{"formula": "electron-induced loss of a singly charged hydrogen cation from gas-phase CF3CH2OH leaving neutral CF3CHOH and 2 free electrons", "case": "parent molecule: 2,2,2-trifluoroethanol", "xc": "CCSD(T)//ωB97X-D3(BJ)", "0 K thermochemical limit for the reaction [eV]": 17.71}
{"formula": "amorphous Si3N4 with 4.3 NH2 and 4.3 NH per 100 Å² of surface", "case": "reaction MoO2Br2 → MoO2Br2* (in which the surface's Si-N bond parts) at a full inhibitor layer of acetic acid (bound by AcOH + NH2* → C2H3O2* + NH3; 4.3 per nm²), cell footprint 1.16 nm²", "xc": "r2SCAN+rVV10", "remark": "not checked against measurements; its edge-sharing tetrahedra may be unusually reactive; one patch of a glass that a learned potential made; the slab has a lower form", "saddle-point energy relative to the isolated reactants [eV]": -0.08, "activation barrier relative to the adsorbed state [eV]": 0.90, "ETS(inhibited) − ETS(uninhibited), each at its best site [eV]": 0.19, "ΔEr for forming the adsorbed products from the non-interacting reactants [eV]": -1.10}
{"formula": "the coincidence interface of Si-terminated NiSi2(111) with Ti-terminated TiN(111)", "case": "matched at 7:12 surface cells, rotated by 10.9°, TiN strained by -2.8% and -2.8%", "xc": "RPBE", "remark": "the same calculation in r2SCAN missed its lab check; an idealized interface", "work of adhesion, Wad [J m-2]": 2.96}
{"formula": "gas-phase reaction MoCl4(thf)2 + H2 → MoHCl3(thf)2 + HCl", "case": "thf: tetrahydrofuran", "xc": "ωB97M(2)//PBE0-D3(BJ)", "remark": "not checked against measurements", "ΔH_298K for the reaction [kJ mol⁻¹]": 117.3}
{"formula": "gas-phase dissociative electron attachment e⁻ + AlH(NHMe) → AlH⁻ + NHMe", "xc": "ωB97M-V//ωB97X-D3(BJ)", "remark": "not checked against measurements", "0 K thermochemical limit for the reaction [eV]": 2.53}
{"formula": "clean (110)-oriented RuAl surface", "case": "C atom (in C2H5; bonded to 2 H and C, and to 2 Ru of the surface) of reacted ZnEt2 (split into C2H5Zn (on Ru) and C2H5 (on Ru)), adsorbed at an areal density of 1.00/nm²", "xc": "RPBE ΔSCF on r2SCAN+rVV10 geometries", "remark": "its lab check passed, but had no case like this; other products may be lower", "C 1s binding energy (referenced to the Fermi level, calibrated to one measured line) [eV]": 284.71}
{"formula": "bare monoclinic HfO2(001)", "case": "ordered monolayer of the alcohol C8H18O (R-OH → RO* + H*, R = octyl, H* on a surface anion)", "xc": "r2SCAN+rVV10 on rev-vdW-DF2 geometries", "remark": "this kind of calculation missed its lab check", "grafting density σ with the lower energy per molecule (tested at 2.53 and 3.79) [molecules/nm²]": 2.53}
{"formula": "the gas-phase dissociative ionization e⁻ + Zn(OH)(iPr-amd) → Zn(iPr-amd)⁺ + OH + 2 e⁻", "case": "iPr-amd: N,N'-diisopropylacetamidinato", "xc": "ωB97M-V//ωB97X-D3(BJ)", "remark": "not checked against measurements", "0 K thermochemical limit for the reaction [eV]": 10.64}
{"formula": "bare InP(110) surface", "case": "reaction Zn (adatom) + In (top layer) → Zn (top layer) + In (adatom) (an adatom's exchange into the top layer), cell cross-section 1.47 nm² parallel to the surface", "xc": "transition-state theory on rev-vdW-DF2//r2SCAN+rVV10", "remark": "not checked against measurements", "lg(k/s⁻¹) at 400 °C": 4.9, "lg(k/s⁻¹) at 550 °C": 6.4, "lg(k/s⁻¹) at 700 °C": 7.4}
{"formula": "orthorhombic Hf0.5Zr0.5O2 MIM capacitor with (111)-oriented TiN electrodes, 5.6 added O atoms per nm² and one Zr replaced by La", "case": "sheet concentration 6.3×10¹³/cm², in orthorhombic Hf0.5Zr0.5O2 at a position bonded to 7 oxygen atoms, 5.2 Å off the electrode's outermost atomic layer at interface 1", "xc": "LAK", "remark": "one site in one model; not checked against measurements", "formation energy for an electron chemical potential equal to the electrode Fermi level, using double-hcp La and hcp Zr as elemental references [eV]": -0.32}
{"formula": "α-quartz SiO2", "sg": "P3221", "case": "N on O's site next to interstitial F, in its lowest form at each charge", "xc": "DD-r2SCAN", "remark": "not checked against measurements", "relaxation volume in charge state 0 [Å^3]": 12.0, "dE_f/dε for biaxial strain in the (001) plane, tension positive, q = 0 [meV/%]": -56, "rate of change of the formation energy with uniaxial-stress tensile strain along [100], q = 0, lowest value over orientations [meV/%]": -39, "strain derivative of the defect formation energy for uniaxial stress along [100] (tensile strain positive), charge state 0, maximum over defect orientations [meV/%]": -3}
{"formula": "HCOO/Mo(111)", "case": "1.2 nm² of surface per periodic cell", "xc": "rev-vdW-DF2", "remark": "the surface itself rearranges; at best metastable in rev-vdW-DF2; a forced packing, past saturation", "E_f/adsorbate (mean) at 13.3 per nm², gas references H2O, CH4 and H2 [eV]": 1.46}